DFT results

- La$_2$Ag$_2$SiSn (space group No. 156), (11$\bar{2}$0) slab, slab thickness = 7.0 Å: DFT-r2SCAN density of states within about 0.2 eV of the Fermi energy 0.524 states/eV per atom
- MnCo$_2$Ga$_8$ intermetallic (space group No. 65), (110) slab, slab thickness = 12.8 Å: DFT-r2SCAN density of states within about 0.2 eV of the Fermi energy 0.433 states/eV per atom, spin polarization near the Fermi level -17.34 %, maximum local spin moment 2.795 Bohr magnetons
- Hf$_3$Au$_5$ intermetallic (space group No. 123), (110) slab, slab thickness = 7.4 Å: DFT-PBEsol density of states within about 0.2 eV of the Fermi energy 0.651 states/eV per atom
- Cu$_2$Al$_5$ intermetallic, film with its surfaces parallel to the (101) planes, roughly 8 Å in thickness, outermost Cu sites occupied by Pt: DFT-r2SCAN density of states within about 0.2 eV of the Fermi energy 0.346 states/eV per atom
- CoPtCu2 (space group I4/mmm): MS-B86bl density of states within about 0.2 eV of the Fermi energy 0.520 states/eV per atom, mean magnitude of the group velocity on the Fermi surface 4.913 10⁵ m/s, spin polarization near the Fermi level -41.64 %, maximum local spin moment 2.146 Bohr magnetons
- LaFeCN (space group No. 129), (100) slab, slab thickness = 7.2 Å: DFT-PBEsol density of states within about 0.2 eV of the Fermi energy 0.524 states/eV per atom
- Mg$_5$Pt$_3$ intermetallic (space group No. 140), (101) slab, slab thickness = 4.7 Å: r2SCAN+SOC (remark: doubtful) density of states within about 0.2 eV of the Fermi energy 0.391 states/eV per atom
- zirconium tungsten carbide (Zr$_2$W$_2$C$_3$) (space group No. 166): HSE12s density of states within about 0.2 eV of the Fermi energy 0.281 states/eV per atom
- BaBi$_3$ intermetallic (space group No. 221), (311) slab, slab thickness = 9.1 Å: DFT-HSE06 (remark: doubtful) density of states within about 0.2 eV of the Fermi energy 0.341 states/eV per atom
- Sr$_3$Al$_2$Sn$_2$ intermetallic (space group No. 71), (100) slab, slab thickness = 8.9 Å: DFT-HSE06 density of states within about 0.2 eV of the Fermi energy 0.488 states/eV per atom
- BaCu2P2 (space group P4/nmm): DFT-PBEsol density of states within about 0.2 eV of the Fermi energy 0.384 states/eV per atom, Voigt–Reuss–Hill shear modulus 51.44 GPa, modulus of elasticity (Hill average) 129.4 GPa, elastic stiffness coefficient c$_{11}$ 143.3 GPa, elastic stiffness coefficient c$_{12}$ 69.47 GPa, elastic stiffness coefficient c$_{13}$ 62.00 GPa
- HfTiCu intermetallic, film with its surfaces parallel to the (110) planes, ca. 11 Å thick: optPBE-vdW density of states within about 0.2 eV of the Fermi energy 1.101 states/eV per atom
- Zr5FeZn4 (space group P4/mmm), (110) surface, 9.2 Å film: DFT-PBEsol density of states within about 0.2 eV of the Fermi energy 0.868 states/eV per atom, maximum local spin moment 0.000 Bohr magnetons
- Sc3Ir2Ni (space group P4/mmm), (101) surface, 6.0 Å film: vdW-DF-cx density of states within about 0.2 eV of the Fermi energy 0.525 states/eV per atom
- ScPtNiGa (space group P63mc), (11-20) surface, 10.4 Å film: HSEsol density of states within about 0.2 eV of the Fermi energy 0.439 states/eV per atom
- yttrium copper silicide (Y$_3$Cu$_4$Si$_2$) (space group No. 12), (001) slab, slab thickness = 23.0 Å: DFT-PBEsol (remark: doubtful: the cells may differ in a second way, such as a distortion that only some of them made, so their differences needn't come from the stated change) density of states within about 0.2 eV of the Fermi energy 0.503 states/eV per atom
- Ti$_4$RhAg intermetallic, film with its surfaces parallel to the (110) planes, ca. 8 Å thick: DFT-r2SCAN (remark: doubtful: the cells may be in different spin or electronic states, so their differences needn't come from the stated change) density of states within about 0.2 eV of the Fermi energy 1.122 states/eV per atom
- palladium aluminum antimonide (Pd$_8$Al$_2$Sb) (space group No. 12), (100) slab, slab thickness = 13.2 Å: DFT-HSE06 density of states within about 0.2 eV of the Fermi energy 0.288 states/eV per atom
- Pt$_8$Sn intermetallic (space group No. 139), (100) slab, slab thickness = 8.4 Å: TASK (remark: doubtful) density of states within about 0.2 eV of the Fermi energy 1.073 states/eV per atom
- strontium nickel silicide (SrNiSi$_2$) (space group No. 160): DFT-HSE06 density of states within about 0.2 eV of the Fermi energy 0.230 states/eV per atom, mean magnitude of the group velocity on the Fermi surface 6.012 10⁵ m/s
- Hf$_5$Ru$_4$Co intermetallic (space group No. 123), (101) slab, slab thickness = 9.4 Å: HISS density of states within about 0.2 eV of the Fermi energy 0.203 states/eV per atom
- CaMgAuAl (space group C2/m), (110) surface, 8.1 Å film: TASK density of states within about 0.2 eV of the Fermi energy 0.563 states/eV per atom
- MnIr2Al3 (space group P4/mmm), (110) surface, 8.3 Å film: DFT-r2SCAN density of states within about 0.2 eV of the Fermi energy 0.452 states/eV per atom, spin polarization near the Fermi level -17.04 %, maximum local spin moment 4.147 Bohr magnetons
- Ba$_2$Pt$_2$Al intermetallic (space group No. 166), (10$\bar{1}$0) slab, slab thickness = 7.5 Å: DFT-PBEsol density of states within about 0.2 eV of the Fermi energy 0.638 states/eV per atom
- ordered Mg$_{0.5}$Cd$_{0.5}$Te (space group No. 12): DFT-r2SCAN density of states within about 0.2 eV of the Fermi energy 0.181 states/eV per atom
- lanthanum nickel germanide (LaNiGe$_2$) (space group No. 62), (110) slab, slab thickness = 9.0 Å: DFT-r2SCAN density of states within about 0.2 eV of the Fermi energy 0.500 states/eV per atom
- CoAu$_2$CuSn$_4$ intermetallic (space group No. 156), (11$\bar{2}$0) slab, slab thickness = 8.2 Å: DFT-PBEsol density of states within about 0.2 eV of the Fermi energy 0.647 states/eV per atom
- Y$_3$Te$_2$Se (space group No. 139), (110) slab, slab thickness = 11.8 Å: TASK density of states within about 0.2 eV of the Fermi energy 0.363 states/eV per atom
- titanium telluride (Ti$_3$Te$_2$) (space group No. 139): HSE06+D3(BJ) density of states within about 0.2 eV of the Fermi energy 0.483 states/eV per atom
- Mo$_2$PtPd$_6$ intermetallic (space group No. 12), (001) slab, slab thickness = 11.6 Å: DFT-r2SCAN density of states within about 0.2 eV of the Fermi energy 1.061 states/eV per atom
- Ag$_2$Cu$_7$ intermetallic (space group No. 162), (11$\bar{2}$0) slab, slab thickness = 9.1 Å: DFT-PBEsol density of states within about 0.2 eV of the Fermi energy 0.323 states/eV per atom
- tantalum diarsenide, film with its surfaces parallel to the (101) planes, roughly 10 Å in thickness, outermost As sites occupied by Si: DFT-HSE06 density of states within about 0.2 eV of the Fermi energy 0.345 states/eV per atom